First-principles data

NH2NH on Ir(111) with 1.9 preadsorbed MeCp ligands per nm², supercell area of 1.61 nm² by r²SCAN+rVV10//rev-vdW-DF2 (remark: the same calculation in rev-vdW-DF2 missed its lab check on clean surfaces) => energy of formation from NH3(g) and H2(g) 0.81 eV
adsorbed CCCHCHCHCC on Mo(110) by optB88-vdW//rev-vdW-DF2 (remark: the same calculation in rev-vdW-DF2 missed its lab check) => energy of formation from CH4(g) and H2(g) 6.00 eV
CH3CCHCCH2 adsorbed on Al/Sc-terminated Al3Sc(111) by RPBE//rev-vdW-DF2 (remark: the same calculation in rev-vdW-DF2 missed its lab check) => energy of formation from CH4(g) and H2(g) 6.49 eV
O interstitial in 2:3:1 (In:Ga:Zn) amorphous In-Ga-Zn oxide, site average, EF at the conduction-band edge, referenced to ½O2 by HSE06 (relaxed in HSE06) (remark: a learned potential made the glass; not checked against measurements, and a related check on crystals missed) => formation energy at charge 0 1.00 eV, formation energy at charge -1 0.26 eV, formation energy at charge -2 -1.25 eV
adsorbed CH3CH2O on W(110) by r²SCAN+rVV10//rev-vdW-DF2 (remark: the same calculation in rev-vdW-DF2 missed its lab check) => reaction energy to form it from the gases CH4, H2O and H2 -0.12 eV
PtO(acac) on Pt(111), acac: acetylacetonate by optB88-vdW//rev-vdW-DF2 (remark: the same calculation in rev-vdW-DF2 missed its lab check) => reaction energy to form it from solid platinum and gaseous CH4, H2O and H2 6.25 eV
single F-for-O substitution in amorphous-phase InGaZnO4, O site, original bond lengths Ga–O 1.89 Å, Zn–O 2.07 and 2.15 Å, In–O 2.13 Å, EF at the CBM, referenced to ½F2 and ½O2 by HISS (remark: a learned potential made the glass; not checked against measurements; one site in one model; includes a lasting rearrangement of the glass) => formation energy at charge -1 -0.18 eV
adsorbed CHC on Ni(111) by RPBE//rev-vdW-DF2 (remark: the same calculation in rev-vdW-DF2 missed its lab check) => energy of formation from CH4(g) and H2(g) 3.31 eV
CH adsorption on Si-terminated MnP-type RhSi(011), axes ordered b < a < c by r²SCAN+rVV10//rev-vdW-DF2 (remark: the same calculation in rev-vdW-DF2 missed its lab check) => energy of formation from CH4(g) and H2(g) 2.06 eV
cyclo[C(CHC)CHCHCHCHCH]* on Ru(10-11) by r²SCAN+rVV10//rev-vdW-DF2 (remark: the same calculation in rev-vdW-DF2 missed its lab check) => energy of formation from CH4(g) and H2(g) 6.36 eV
a Si vacancy near the interface of pseudomorphic Si0.75Ge0.25 on Si(001), 0.7 Å into the Si0.75Ge0.25 from interface 1, at a site bonded to 1 Ge + 3 Si, Fermi level at the VBM of Si0.75Ge0.25, against Si by DFT-r2SCAN (remark: one site in one model; not checked against measurements) => formation energy of the defect with charge q = +2 4.11 eV, formation energy of the defect with charge q = +1 3.85 eV, formation energy of the defect with charge q = 0 3.64 eV, formation energy of the defect with charge q = -1 3.90 eV, formation energy of the defect with charge q = -2 4.36 eV
F interstitial in 2:1:1 (In:Ga:Zn) amorphous In-Ga-Zn oxide, at a site where it rests at charge -1 as a fluoride ion, with F bonded to Ga at 2.03 Å, In at 2.31 Å, Zn at 2.32 Å, Fermi level at the conduction band minimum, against ½F2 by DFT-HSE06 (remark: a learned potential made the glass; not checked against measurements; one site in one model) => formation energy at charge -1 -2.71 eV
CH3C on Si-terminated tetragonal WSi2(112) by RPBE//rev-vdW-DF2 (remark: the same calculation in rev-vdW-DF2 missed its lab check) => energy of formation from CH4(g) and H2(g) 2.02 eV
adsorbed SiI2N(CH3)2 on Si-terminated C54-TiSi2(111) by rev-vdW-DF2 (remark: this method missed its lab check) => formation energy with gas-phase CH4, NH3, SiH4, HI and H2 molecules as reference -1.55 eV
interstitial fluorine in amorphous indium zinc oxide (In:Zn = 1:2), fluoride site at q = -1, F–Zn bond lengths 1.88, 2.26 and 2.30 Å, EF at the CBM, referenced to ½F2 by HISS (remark: a learned potential made the glass; not checked against measurements; one site in one model) => formation energy at charge -1 -3.28 eV
adsorbed Ta(HCl)(NH)Cl3 species on the N-terminated (10-11) facet of ε-phase TaN by RPBE//rev-vdW-DF2 (remark: the same calculation in rev-vdW-DF2 missed its lab check; some starts fell apart, so it may be short-lived) => reaction energy to form it from solid tantalum and gaseous HCl, NH3 and H2 -4.85 eV
N_O defect in a-In-Zn-O (In/Zn = 1/5), oxygen position formerly bound to four zinc atoms at 1.93, 1.99, 2.04 and 2.07 Å, Fermi level at the bottom of the conduction band, relative to half a molecule each of N2 and O2 by HISS (remark: a learned potential made the glass; not checked against measurements, and a related check on crystals missed; a single hole may be bound too weakly; one site in one model) => formation energy at charge 0 5.09 eV
N on O's site in amorphous In-Ga-Zn oxide (In:Ga:Zn = 3:2:1), at an O site originally bonded to Ga at 1.91 Å, In at 2.17 Å, In at 2.21 Å, Zn at 2.24 Å, Fermi level at the conduction band minimum, against ½N2 and ½O2 by HISS (remark: a learned potential made the glass; not checked against measurements, and a related check on crystals missed; one site in one model) => formation energy at charge +1 6.41 eV, formation energy at charge -1 3.42 eV
C2H5 adsorbed on Co/Si-terminated CoSi2(110) by r²SCAN+rVV10//rev-vdW-DF2 (remark: the same calculation in rev-vdW-DF2 missed its lab check) => energy of formation from CH4(g) and H2(g) 0.85 eV
N on O's site in amorphous In-Zn oxide (In:Zn = 5:1), at an O site originally bonded to In at 2.06 Å, In at 2.13 Å, In at 2.24 Å, Fermi level at the conduction band minimum, against ½N2 and ½O2 by DFT-r2SCAN (remark: a learned potential made the glass; not checked against measurements, and a related check on crystals missed; one site in one model; includes a lasting rearrangement of the glass) => formation energy at charge +1 4.11 eV
oxygen vacancy (V_O) close to the interface between amorphous Al2O3 and amorphous In3GaZn2O8, 3.2 Å from interface 1 in a-Al2O3, coordinated by 3 Al, EF at the a-In3GaZn2O8 VBM, chemical potential referenced to O2 molecules by HISS (remark: one site in one model; not converged with the cell's size; a lower structure may be missing; not checked against measurements) => formation energy of the defect with charge q = +2 -2.43 eV
TiN (Fm-3m), neutral Ti vacancy by DFT-r2SCAN (remark: not checked against measurements) => formation energy with μ_Ti = E_bulk(Ti) 3.11 eV
SiH2Br adsorbed on Si-terminated ZrSi2(021) (axes c < a < b) by rev-vdW-DF2 (remark: this method missed its lab check) => reaction energy to form it from the gases SiH4, HBr and H2 -1.95 eV
Cu(CH3)* on Al-terminated θ-CuAl2(001) by RPBE//rev-vdW-DF2 (remark: the same calculation in rev-vdW-DF2 missed its lab check) => formation energy (reference species: Cu(s), CH4(g), H2(g)) 0.79 eV
atomic O adsorbed on Al/Ni-terminated NiAl(110) precovered with 8.5 CO per nm², supercell area of 0.94 nm² by rev-vdW-DF2 (remark: this method missed its lab check on clean surfaces; the surface itself rearranges) => energy of formation from H2O(g) and H2(g) -0.92 eV, adsorption energy penalty vs. the clean surface (positive = weaker binding) -0.13 eV
O interstitial in 1:3:6 (In:Ga:Zn) amorphous In-Ga-Zn oxide, at a site where it rests at charge 0 as a peroxide ion, with O bonded to Zn at 1.97 Å, In at 2.19 Å, and O bonded to Ga at 1.86 Å, Zn at 2.13 Å, Zn at 2.23 Å, Fermi level at the conduction band minimum, against ½O2 by DD-PBE0 (remark: a learned potential made the glass; not checked against measurements, and a related check on crystals missed; one site in one model) => formation energy at charge 0 0.35 eV, formation energy at charge -2 -3.06 eV
single N-for-O substitution in an amorphous oxide with cation composition In:Ga:Zn = 2:1:2, nearest neighbors of the original O atom: Zn (1.88 Å), Ga (2.07 Å), In (2.16 Å), In (2.34 Å), EF = EC, vs. ½N2 and ½O2 by HISS (remark: a learned potential made the glass; not checked against measurements, and a related check on crystals missed; one site in one model) => formation energy at charge +1 5.90 eV, formation energy at charge -1 3.73 eV
F on O's site in amorphous In-Ga oxide (In:Ga = 3:1), at an O site originally bonded to In at 2.14 Å, In at 2.19 Å, In at 2.28 Å, Fermi level at the conduction band minimum, against ½F2 and ½O2 by DFT-r2SCAN (remark: a learned potential made the glass; not checked against measurements; one site in one model; in a larger cell the conduction band may take its electrons) => formation energy at charge -1 1.84 eV
COH/CoSi(100) with mixed Co/Si termination by optB88-vdW//rev-vdW-DF2 (remark: the same calculation in rev-vdW-DF2 missed its lab check) => reaction energy to form it from the gases CH4, H2O and H2 2.13 eV
interstitial-type H defect near the boundary of non-crystalline HfO2 on non-crystalline SiO2, site in a-SiO2 at 0.8 Å from interface no. 1, bound to 1 O in the +1 state and to 1 Hf in the -1 state, Fermi energy at the a-HfO2 valence band edge, vs. H2 molecules by HISS (remark: one site in one model; includes a wider rearrangement of the stack; not converged with the cell's size; not checked against measurements) => formation energy of the defect with charge q = -1 4.90 eV
one H2O molecule incorporated in a-In2O3 (intact or as two OH groups), at a site beside a void where it rests at charge 0 as two hydroxyls, with O bonded to In at 2.14 Å, In at 2.21 Å, In at 2.64 Å, and O bonded to In at 2.25 Å, In at 2.29 Å, In at 2.30 Å, Fermi level at the conduction band minimum, against water vapour by HISS (remark: a learned potential made the glass; not checked against measurements, and a related check on crystals missed; without dispersion; one site in one model; includes a lasting rearrangement of the glass) => formation energy at charge 0 -1.50 eV
SiI3 adsorbed on Si-terminated NiSi2(111) by RPBE//rev-vdW-DF2 (remark: the same calculation in rev-vdW-DF2 missed its lab check; some starts fell apart, so it may be short-lived) => reaction energy to form it from the gases HI, SiH4 and H2 -2.12 eV